DFT results

ruthenium in P63/mmc, hexagonal, Y substituting for Ru at the basal ⟨a⟩ edge dislocation, Burgers vector 1/3⟨11-20⟩, line along ⟨1-100⟩, glide plane (0001), one defect per 9.3 Å of line by DFT (PBEsol) -> Y nearest-neighbour distance at the dislocation core 2.62 Å, Loewdin partial charge of the yttrium atom at the dislocation core -0.11 e, lowest-energy site to core center distance 1.8 Å, excess Voronoi volume of the lowest-energy site, evaluated in the undecorated dislocation core 8.9 %
interstitial Y in amorphous Si4O5N2, charge 0, mean over cells' lowest sites by r2SCAN meta-GGA (remark: this method missed its lab check; a learned potential made the glass; an electronic state is unsure) -> separation of the yttrium atom from its closest neighbor 2.17 Å
copper in Fm-3m, cubic, Y solute substituting for Cu at the 60° dislocation with Burgers vector 1/2⟨110⟩, Burgers vector 1/2⟨110⟩, line along ⟨110⟩, glide plane (111), one defect per 7.6 Å of line by DFT (PBEsol) -> Y nearest-neighbour distance at the dislocation core 2.61 Å, Loewdin partial charge of the yttrium atom at the dislocation core -0.71 e, lowest-energy site to core center distance 3.4 Å, excess Voronoi volume of the lowest-energy site, evaluated in the undecorated dislocation core 5.9 %
interstitial Y in amorphous SiO2, charge +1, mean over cells' lowest sites by r2SCAN meta-GGA (remark: this method missed its lab check; a learned potential made the glass) -> separation of the yttrium atom from its closest neighbor 2.02 Å
Rh in Fm-3m, Y on Rh's site at the 1/2⟨110⟩ 60° dislocation, Burgers vector 1/2⟨110⟩, line along ⟨110⟩, glide plane (111), one defect per 8.0 Å of line by DFT (PBEsol) -> Y nearest-neighbour distance at the dislocation core 2.69 Å, Loewdin partial charge of the yttrium atom at the dislocation core -0.10 e, lowest-energy site to core center distance 3.0 Å, excess Voronoi volume of the lowest-energy site, evaluated in the undecorated dislocation core 7.3 %